- Cu3I2Cl (Pnma, #62): r2SCAN+rVV10 decomposition energy (negative if stable) 46 meV/atom
- ReRh2Ir (P3m1, #156): DFT-r2SCAN decomposition energy (negative if stable) 52 meV/atom, DOS(EF) 0.99 per eV per atom
- Ag5Ga5Te6S4 (C222, #21): r2SCAN+rVV10 decomposition energy (negative if stable) 38 meV/atom